CsTi2W7Si18N36 (No. 187) by r2SCAN meta-GGA => E_form -1.14 eV per atom
TiCoAs (Pnma) by r2SCAN meta-GGA => density 7.57 g/cm³, E_hull (compound itself excluded from the hull) 95 meV atom⁻¹, crystal binding energy relative to isolated atoms 4.86 eV per atom, DOS at the Fermi level 0.19 per eV per atom
ReGaSi (No. 107) by r2SCAN meta-GGA => total magnetic moment per atom 0.00 μ_B/atom
Ca9Sc2O12 (C2/m) by HSE06 hybrid DFT => calculated E_g 4.51 eV
Sc4WRu5 (No. 83) by r2SCAN meta-GGA => density 9.01 g/cm³, crystal binding energy relative to isolated atoms 6.11 eV per atom, DOS at the Fermi level 0.345 per eV per atom
strontium metatantalate (SrTa2O6) (No. 139) by HSE06 hybrid DFT => calculated minimum direct band gap 3.73 eV, density 7.36 g/cm³, E_hull (compound itself excluded from the hull) 46 meV atom⁻¹ [measured: SrTa2O6 (orthorhombic, Pnma): band gap 4.4 eV]
AlSi2Te (No. 164) by r2SCAN+D4 => density 3.46 g/cm³, E_hull (compound itself excluded from the hull) 8 meV atom⁻¹
MgIr3Ge2 (No. 62), (0 0 1) slab by r2SCAN meta-GGA => E_vac − E_F 4.40 eV
Na3Ge3TaSi2O14 (No. 150) by HSE06 hybrid DFT => calculated E_g 4.70 eV
CaCdO2 (No. 227) by an optimally tuned hybrid (PBE-based, with a spin-orbit correction) => calculated difference between the minimum direct gap and the fundamental gap with the optimally tuned hybrid functional 0.53 eV
YbPtInGa (No. 62), (0 0 1) slab by RPBE (remark: on (001), next to Ga and Yb) => dissociative adsorption barrier of gas-phase H2 (RPBE) 0.36 eV, H2 dissociation TS energy (RPBE) 0.36 eV
Mn3In3HfSbO12 (No. 146) by r2SCAN+U => total magnetic moment per atom 0.00 μ_B/atom
Nb10Zn2C7 (No. 6) by r2SCAN meta-GGA => E_form -0.56 eV per atom
LiNiSn (No. 194), (10-13) slab, no spin by r2SCAN meta-GGA (remark: perhaps lowered by a distortion) => surface energy γ 0.86 J/m²
CoNi2OsRh2Pt3 (No. 107) by r2SCAN meta-GGA (remark: the magnetic order is undecided) => total magnetic moment per atom 0.00 μ_B/atom
ZnBeSe2 (Pmc21), (100) surface by r2SCAN meta-GGA => ionization potential 6.18 eV